Computed values

PET-OMAD-S+D3(BJ) (machine-learned potential) run on SnBrI3 (P21), at 2 GPa (remark: without LO-TO splitting) finished: top optical phonon = 260 cm-1
MACE-MPA-0 (machine-learned potential) run on Ta₂SiGe₃ (C2) (remark: without LO-TO splitting) finished: top optical phonon = 306 cm-1
r²SCAN+D4 run on AlSbO4 (P3121), on the lattice of AlAsO4 (remark: without LO-TO splitting) finished: top optical phonon = 944 cm-1
PET-OMAD-S (machine-learned potential) run on MgZnSe₂ (P3m1) (remark: without LO-TO splitting) finished: top optical phonon = 288 cm-1
BLYP run on SnHfO₃ (R3m) (remark: without LO-TO splitting) finished: top optical phonon = 551 cm-1
SevenNet-0 (machine-learned potential) run on CdAl₄P₄Te (R3m), ε_[112̄0] = +2%, uniaxial (remark: without LO-TO splitting) finished: top optical phonon = 411 cm-1
r²SCAN run on NaLuO₂ (P6₃/mmc), P = 6 GPa (remark: without LO-TO splitting) finished: top optical phonon = 546 cm-1
HSE run on HfRh₂Cu (P4/mmm) (remark: without LO-TO splitting) finished: top optical phonon = 217 cm-1